Calculated properties

With r²SCAN, we obtain for Y7GaS5 in Cmcm a plasma frequency of 2.62 eV, a root-mean-square Fermi velocity of 3.40 ×10⁵ m/s, a ρ·λ of 26.3 ×10⁻¹⁶ Ω m², a minimum plasma energy ħω_p of 2.13 eV, a maximum Drude plasma frequency of 2.92 eV and an electrical resistivity times electron mean free path (ρ·λ) for transport along the best axis of 21.8 ×10⁻¹⁶ Ω m².

With r²SCAN, we obtain for tetragonal YPt2Ga2 in P4/nmm an unscreened free-carrier plasma energy ħω_p of 4.30 eV, a minimum unscreened plasma energy over polarizations of 2.71 eV, a lowest plasmon frequency of 14.19 eV, a LSPR quality factor −ε′/ε″ (λ = 633 nm) of 0.46, a solar absorptance of an opaque sample of 38 % and a luminous transmittance of a 10 nm thick film of 36 %.

Calculations on orthorhombic ScVNi2Sn2 in Pmn21 with r²SCAN yield a bulk/shear modulus ratio of 1.84, a longitudinal sound velocity v_L of 5.50 km/s, a shear wave velocity of 3.09 km/s, a Debye velocity of 3.44 km/s, a characteristic Debye temperature Θ of 394 K and a κ_min of 0.96 W/mK.

With r²SCAN, we obtain for hexagonal Cr2RhN in P-6m2 an average atomic basin volume of chromium from Bader analysis of 9.2 Å^3, an average atomic basin volume of rhodium from Bader analysis of 17.0 Å^3 and an average atomic basin volume of nitrogen from Bader analysis of 9.3 Å^3.

Calculations on tetragonal Ti6NiRh in I4/mmm with r²SCAN yield an average atomic basin volume of titanium from Bader analysis of 13.9 Å^3, an average atomic basin volume of nickel from Bader analysis of 17.3 Å^3 and an average atomic basin volume of rhodium from Bader analysis of 22.1 Å^3.

With r²SCAN, we obtain for Zr4IrPd in Cmmm an average volume per atom of 19.6 Å³/atom.

Calculations on monoclinic Rb3Ac2InO6 in C2/m with r²SCAN yield an In–O nearest-neighbor distance of 2.29 angstrom, an Ac–O nearest-neighbor distance of 2.53 angstrom and a Rb–O nearest-neighbor distance of 2.87 angstrom.

Calculations on triclinic VP2O4Cl7 in P-1 with r2SCAN+rVV10 yield an electron effective mass for density of states calculations of 11 mₑ, an effective density of states in the conduction band at 300 K of 9e+20 cm^-3, a splitting between the lowest and second-lowest conduction bands of 0.02 eV, an effective mass of holes of 28 mₑ, a hole DOS mass m_dh of 13 mₑ and a 300 K effective density of valence-band states N_V of 1.2e+21 cm^-3.

Calculations on cubic Rb2NaZrCl6 in Fm-3m with r2SCAN+rVV10 yield an average volume per atom of 28.0 Å³/atom.

With r²SCAN, we obtain for orthorhombic Sr2RhIrIn4 in Amm2 an occupation n_4d per Rh atom of 8.6, a DOS-weighted average of E − E_F over occupied Rh 4d states of -1.96 eV, an occupation n_5d per Ir atom of 8.4, a DOS-weighted average of E − E_F over occupied Ir 5d states of -2.10 eV, an occupation n_5s per In atom of 1.2 and a DOS-weighted average of E − E_F over occupied In 5s states of -5.66 eV.

With HSE06, we obtain for orthorhombic Pb4Zr2Sb2O13 in Imm2 a calculated E_gap of 2.52 eV.

Calculations on orthorhombic YFe10Si2 in Immm with r²SCAN yield a local magnetic moment on Y of -0.30 μ_B and a local magnetic moment on Si of -0.11 μ_B.

Calculations on cubic Ti3AuO in Pm-3m with r²SCAN yield a spontaneous magnetization of 0.32 T and a spin polarization P at the Fermi energy of 56 %.

With HSE06, we obtain for monoclinic C6H6ClN3 in P21/c a calculated E_gap of 3.85 eV.

Calculations on orthorhombic CoGa2O4 in Imma with r2SCAN+U yield an energy above the ground-state hull of 22 meV per atom and a density ρ of 6.06 g/cm^3.

With r2SCAN+rVV10, we obtain for monoclinic CsAuI2Cl2 in P21/c a formation energy per atom of -0.88 eV/atom.

With r²SCAN, we obtain for monoclinic V8Cr2Ir in C2/m a vanadium 3d density of states at the Fermi energy per eV per vanadium atom of 0.85, a chromium 3d density of states at the Fermi energy per eV per chromium atom of 0.53 and an iridium 5d density of states at the Fermi energy per eV per iridium atom of 0.15.

With r2SCAN+rVV10, we obtain for monoclinic Y6SiP2Te3 in C2/m an ε_2^inter(0.5 eV) of 1.9, an ε_2^inter(0.75 eV) of 0.74, an ε_2^inter(1 eV) of 0.99, an ε_2^inter(1.25 eV) of 2.0, an ε_2^inter(1.5 eV) of 5.7 and an ε_2^inter(2 eV) of 7.5.

Calculations on tetragonal Mn5Co4Ru in P4/mmm with r²SCAN yield a C_abs/V of a small sphere in water (400–700 nm) of 9.9 μm²/μm³ and a C_abs/V of a small sphere in water (700–1350 nm) of 6.3 μm²/μm³.

Calculations on EuPtAl2Ge in I4mm with r²SCAN yield an occupation n_5d per Eu atom of 1.8, a DOS-weighted average of E − E_F over occupied Eu 5d states of -3.25 eV, an occupation n_4f per Eu atom of 6.8, a DOS-weighted average of E − E_F over occupied Eu 4f states of -0.37 eV, an occupation n_5d per Pt atom of 9.0 and a DOS-weighted average of E − E_F over occupied Pt 5d states of -4.15 eV.

Calculations on tetragonal In2Se5 in I4/m with r2SCAN+rVV10 yield a m_e* in the ab plane of 0.21 mₑ and a c-axis electron effective mass of 0.25 mₑ.

With r2SCAN+U, we obtain for triclinic Ca2FeAl2Si4BO16 in P-1 an average volume per atom of 10.8 Å³/atom.

Calculations on tetragonal RbGe in I41/acd with r²SCAN yield an average partial charge on rubidium by Bader partitioning of 0.73 e and an average partial charge on germanium by Bader partitioning of -0.73 e.

With r2SCAN+rVV10 shifted to the HSE06 gap, we obtain for monoclinic TlUSe2Cl in P21/m a long-wavelength refractive index of 2.36, an electronic contribution to the dielectric constant of 5.58, an optical constant n at 589 nm of 2.53, a long-wavelength birefringence of 0.304, a Δn at 589 nm of 0.470 and an energy at which direct absorption first reaches 1 per micrometre of 2.47 eV.

With HSE06, we obtain for monoclinic ZnNiPuO6 in C2/c a calculated lowest direct bandgap of 2.21 eV.

With r²SCAN, we obtain for tetragonal TaPd6Au in P4/mmm an average partial charge on tantalum by Bader partitioning of 1.69 e, an average partial charge on palladium by Bader partitioning of -0.24 e and an average partial charge on gold by Bader partitioning of -0.24 e.

Calculations on C11H11NO4 in P21 with r2SCAN+rVV10 yield an electron effective mass for density of states calculations of 3.9 mₑ, an effective density of states in the conduction band at 300 K of 1.9e+20 cm^-3, a splitting between the lowest and second-lowest conduction bands of 0.18 eV, an effective mass of holes of 10 mₑ, a hole DOS mass m_dh of 6.2 mₑ and a 300 K effective density of valence-band states N_V of 3.9e+20 cm^-3.

With r2SCAN+rVV10, we obtain for Na3Dy2TmTe6 in C2/m (remark: 4f levels left out) a calculated E_gap of 1.45 eV.

With r²SCAN, we obtain for triclinic Sr2FeN2 in P-1 an elastic modulus c24 of -0.4 GPa, an elastic modulus c25 of 1.4 GPa, an elastic modulus c26 of -10.6 GPa, an elastic modulus c34 of 1.1 GPa, an elastic modulus c35 of -7.1 GPa and an elastic modulus c36 of 2.7 GPa.

With r2SCAN+U, we obtain for rhombohedral KFe3(SeO4)2(OH)6 in R-3m a spontaneous magnetization of 0.21 T.

With r²SCAN, we obtain for orthorhombic LaCrOS2 in Pnma a spontaneous magnetization of 0.40 T.

Calculations on monoclinic PbHf3O8 in P2 with r²SCAN yield a Hf–O nearest-neighbor distance of 2.03 angstrom and a Pb–O nearest-neighbor distance of 2.12 angstrom.